Q: What does vdW-DF2 give for AuB₃O₆ (C2, monoclinic) (using the LaB₃O₆ cell parameters)?
A: The electronic DOS in a window of about ±0.2 eV centered on the Fermi energy is 0.515 states/eV per atom.

Q: What does SCAN give for W2Mo (P-3m1) (+1.5% biaxial strain in the (0001) plane)?
A: The electronic DOS in a window of about ±0.2 eV centered on the Fermi energy is 0.457 states/eV per atom and the mean Fermi velocity ⟨vF⟩ is 8.238 10⁵ m/s.

Task: estimate the DFT (r2SCAN) result for ordered CuFeP₀.₅As₀.₅ (P4mm, tetragonal).
Answer: electronic DOS in a window of about ±0.2 eV centered on the Fermi energy 0.687 states/eV per atom, spin polarisation of the electronic states near the Fermi level 12.08 % and highest spin moment of any atom 2.427 μB

Task: estimate the PBE+D4 result for SrMgH4 (P4/mmm).
Answer: electronic DOS in a window of about ±0.2 eV centered on the Fermi energy 0.053 states/eV per atom

Q: What does DFT (PBEsol) give for B1 YAs?
A: The electronic DOS in a window of about ±0.2 eV centered on the Fermi energy is 0.118 states/eV per atom, the arithmetic mean of the Voigt and Reuss shear moduli is 54.01 GPa, the Young's modulus (Voigt–Reuss–Hill average) is 133.1 GPa, the elastic stiffness c11 is 200.4 GPa, the elastic stiffness c12 is 24.05 GPa and the elastic stiffness c44 is 38.47 GPa.

Task: estimate the DFT (PBEsol) result for Nb₂VN₃ (P-3m1, trigonal).
Answer: electronic DOS in a window of about ±0.2 eV centered on the Fermi energy 0.601 states/eV per atom

Task: estimate the rev-vdW-DF2 result for Pb₄C₃Ge (P3m1, trigonal).
Answer: electronic DOS in a window of about ±0.2 eV centered on the Fermi energy 0.303 states/eV per atom

Task: estimate the r2SCAN+rVV10 result for AgCuHg (Imma, orthorhombic).
Answer: electronic DOS in a window of about ±0.2 eV centered on the Fermi energy 0.286 states/eV per atom

Q: What does DFT (PBEsol) give for Ga₃PBi₂ (Imm2, orthorhombic)?
A: The electronic DOS in a window of about ±0.2 eV centered on the Fermi energy is 0.075 states/eV per atom, the arithmetic mean of the Voigt and Reuss shear moduli is 27.28 GPa and the Young's modulus (Voigt–Reuss–Hill average) is 69.51 GPa.

Task: estimate the rev-vdW-DF2 result for CoPt₂NiSi₂ (R3m, rhombohedral) (at 20 GPa).
Answer: electronic DOS in a window of about ±0.2 eV centered on the Fermi energy 0.285 states/eV per atom

Q: What does revPBE+D3(BJ) give for SrPBr (I4mm) (on the lattice of SrPCl)?
A: The electronic DOS in a window of about ±0.2 eV centered on the Fermi energy is 0.144 states/eV per atom.

Q: What does DFT (LDA) give for A15 V3Ge (Pm-3n) (-4.5% biaxial strain in the (001) plane, other dimensions held)?
A: The electronic DOS in a window of about ±0.2 eV centered on the Fermi energy is 1.112 states/eV per atom, the E_strain is 79.35 meV per atom and the mean in-plane stress σ∥ (positive = tensile) is -26.48 GPa.